Simulation summary

Calculations on a neutral Se vacancy (4-fold site) in PbCdZn6Se8 [P-42m] (32-atom cell, from the pure elements) with DFT (PBEsol) yield a formation enthalpy of 2.77 eV.
Calculations on a neutral Sn monovacancy (V_Sn) in cubic UNi2Sn (pure-element reservoirs, 32-atom supercell) with hybrid DFT (HSE06) (remark: doubtful: it includes the strain energy of another functional's geometry) yield a formation enthalpy of -3.20 eV.
Calculations on a neutral Al antisite on the Zn site (Al_Zn) (site 2 of 4) in intermetallic Mg3Zn8Al [Cm, monoclinic] (pure-element reservoirs, 36-atom supercell) with DFT (PBEsol) yield a formation enthalpy of 0.28 eV.
With DFT (PBEsol), we obtain for a neutral H interstitial (H_i) in Ba2 H2 Se1 [P-3m1, trigonal] (pure-element reservoirs, 30-atom supercell) a formation enthalpy of 1.49 eV.
Calculations on a neutral Hf-on-Nb antisite in Hf3NbC2Si2 [P3m1] (32-atom cell, from the pure elements) with hybrid DFT (HSE06) (remark: doubtful: it includes the strain energy of another functional's geometry) yield a formation enthalpy of -0.46 eV.
Calculations on a neutral S monovacancy (V_S) (site 2 of 7) in S7 Ta2 Te1 W2 [P1, triclinic] (pure-element reservoirs, 24-atom supercell) with r²SCAN+D3(BJ) yield a formation enthalpy of 3.74 eV.
With r²SCAN+D3(BJ)-ATM, we obtain for a neutral Tl monovacancy (V_Tl) (site 2 of 2) in RbLaTl2I6 (rubidium lanthanum thallium iodide) [R3, rhombohedral] (pure-element reservoirs, 30-atom supercell) (remark: doubtful: it includes the strain energy of another functional's geometry) a formation enthalpy of 2.35 eV.
With DFT (r2SCAN), we obtain for a neutral As monovacancy (V_As) (site 2 of 4) in Al1 As4 Ga4 Sb1 [R3m, rhombohedral] (pure-element reservoirs, 30-atom supercell) a formation enthalpy of 4.51 eV.
With DFT (PBEsol), we obtain for a neutral Mg monovacancy (V_Mg) (next to 7 Mg and 7 Pd) in intermetallic Mg4Pd3 [R-3, rhombohedral] (magnesium-rich, 28 atoms/cell) (remark: doubtful: a label or description may not fit the structure that was computed) a formation enthalpy of 0.18 eV.
With SevenNet-l3i5 (machine-learned potential), we obtain for a neutral Mg-on-In antisite in Mg2La3Pt2AuIn [Amm2] (36-atom cell, from the pure elements) a formation enthalpy of 0.36 eV.
With r²SCAN+rVV10, we obtain for a neutral Cr monovacancy (V_Cr) in intermetallic Nb5Cr [Cmmm, orthorhombic] (chromium-rich, 24 atoms/cell) (remark: doubtful: it includes the strain energy of another functional's geometry) a formation enthalpy of 1.98 eV.
Calculations on a neutral B interstitial (B_i) in B1 Mg3 N3 [P63/m, hexagonal] (pure-element reservoirs, 28-atom supercell) with DFT (PBEsol) yield a formation enthalpy of 3.83 eV.